| crystal | case | functional | remark | result |
|---|---|---|---|---|
| amorphous oxide with a metal composition of In:Ga:Zn = 4:1:1 | In atom (bonded to 6 O; 3.86 Å from the defect) at an O vacancy holding one H (charge -1; as H on metal; the missing O was bonded to 4 In; nearest metals In at 1.9 Å, In at 1.9 Å, In at 2.2 Å, In at 2.7 Å and In at 3.9 Å) | r2SCAN | such values missed their lab check, which had only other elements; a learned potential made the glass; it may ionize in a larger cell; metals trap two of the electrons, and in HSE06 such forms are almost never as stable as charge +1 | ¹¹⁵In NMR quadrupolar coupling parameter C_Q -192 MHz; asymmetry ηQ of the quadrupole coupling tensor 0.84 |
| SiO2 on (110)-oriented Si | O atom (bonded to 3 Si at 1.75 to 1.81 Å; 2.5 Å from the defect's centre; 0.4 Å into the Si from the interface) at interstitial H (charge +1; 0.1 Å into the amorphous SiO2 from the interface) in a stack | r2SCAN ΔSCF on HSE06 geometries | atoms' shifts narrowly missed their lab check; one small model of the interface; includes this model's interface dipole | EB − ⟨EB⟩ for O 1s (average taken inside the amorphous SiO2 without the defect) 1.11 eV |